First-principles data

Crystal & Space group & Case & Functional & Remark & Result \\
\hline
H/Ge(111) at a coverage of one H on every top-layer Ge atom & - & etch step (*Ge)2GeF2 + HF(g) + HF(g) → (*Ge)GeF3 + *GeH + HF(g) (HF breaking the Ge-Ge back bond, with a second HF as the proton's relay; once the site has reacted with 1 HF), 1.25 nm² cell & HSE06-D3(BJ)//r²SCAN+rVV10 & its k-points omit Γ, so the gap may be too wide & calculated electronic band gap of the thin slab prior to the step, with surface states included 1.89 eV; slab HOMO energy vs. vacuum before the reaction step -5.38 eV; lowest unoccupied level of the slab relative to the vacuum level before reaction -3.49 eV; calculated E$_{gap}$ (thin slab, incl. surface states, TS) 1.53 eV; calculated E$_g$ (thin slab with surface states, after the step, any gaseous product desorbed) 1.85 eV; vacuum-aligned highest occupied level of the product slab, free of gaseous products -5.64 eV \\
hydroxylated (001) face of anatase-phase TiO$_2$ bearing 4.7 terminal OH groups per square nanometer & - & Cl atom (in Cl3Zr; bonded to Zr; accepting an H bond from O; one of 3 alike) of the adsorbed product of the step O-H* + ZrCl4 → O-ZrCl3* + HCl, coverage 0.78 per nm² & r²SCAN on r²SCAN+rVV10 geometries & the real surface's full reconstruction is left out; the product may have lower forms & Bader charge on Cl in the ground state -0.66 e; final-state Bader charge of Cl, including the core-hole charge 0.07 e; adsorbate's uptake of Bader electrons in response to core ionisation (overstates the charge transfer) 0.19; initial-state Cl 2p3/2 CLS range over like atoms (max − min) 0.60 eV \\
molybdite (MoO$_3$) & - & Se-for-O substitution, on the 4c site with 1 Mo neighbours at a mean 1.67 Å, with the pure elements as reservoirs & HSE06 & a lower state may be missing; not checked against measurements & formation energy in the 0 charge state with the Fermi level at the valence band maximum 3.53 eV \\
aqueous-phase H$_3$PO$_4$ attack that cleaves the In–O bond of the In-silicate model cluster In(OH)$_2$(H$_2$O)-OSi(OH)$_3$ & - & 3 further explicit waters, etchant at 1 mol/L, a path on which the metal first binds the new group & ωB97M-V/C-PCM//B3LYP-D4 & this method missed its lab check; the change with temperature is unreliable; the metal has fewer neighbors than in many solids, so may react far more easily than its film; the metal may hold too few waters; ωB97M-V's barriers on metals are below measured ones; forms with a further bridge, which can be much lower, were left out & log10(k$_{Eyring}$/s⁻¹) per bond at 80 °C with 1 mol/L etchant 7.6; log10(k$_{Eyring}$/s⁻¹) per bond at 160 °C with 1 mol/L etchant 8.7 \\
a-GeS$_2$ & - & one H2O molecule, at one cell's bottleneck, centred 1.6 Å from the nearest atom of the undisturbed glass, closest contact H to S 2.27 Å & r²SCAN on r²SCAN+rVV10 geometries & not checked against measurements; a learned potential made the glass; a lower path may be missing & permeation energy barrier ΔE$_{perm}$ (top of the easiest pathway through the glass, with the free gas as zero) 0.20 eV; diffusion barrier (highest point on the lowest-barrier path through the glass, relative to the lowest-energy site) 0.85 eV \\
amorphous In-Ga-Zn-O (In:Ga:Zn = 2:1:3) & - & O atom (bonded to 1 Ga and 3 Zn at 1.84 to 2.15 Å), defect-free, quenched sample 6 & r²SCAN with semicore states & such values missed their lab check; a learned potential made the glass & C_Q (e²qQ/h) of ¹⁷O -3.14 MHz \\
ordered Ga$_{0.25}$Al$_{0.75}$P & P$\bar{4}$3m & Nb-for-Ga substitution, an ordered alloy & r2SCAN & - & Bader charge of the Nb atom in charge state +2 1.63 e; Bader charge of the Nb atom in charge state +1 1.51 e; Bader charge of the Nb atom in charge state 0 1.34 e \\
fluorinated α-Al2O3(0001), with 10.2 F per nm² & - & reaction Al* + 3 F* + CH3SH(g) → Al vacancy + AlF2(SCH3)(g) + HF(g) at a top Al atom (originally bonded to 3 F and 3 O), in a rebuilt form of the surface, 1.37 nm² cell & HSE06-D3(BJ)//r²SCAN+rVV10 & r2SCAN+rVV10 missed its lab check on which materials etch; the surface has many rebuilt forms, and lower ones may exist & energy change of the overall reaction per etched atom 5.19 eV \\